With DFT (r2SCAN), we obtain for CdGa2Se2S2 in C2, No. 5 a formation energy from the elements of -0.80 eV per atom.

With r2SCAN+rVV10, we obtain for Sc10In3Te3 in P-62m a γ (most stable face and termination) of 0.68 J/m² and a work function ϕ of the energetically favoured termination of the easiest-to-form crystal face of 3.37 eV.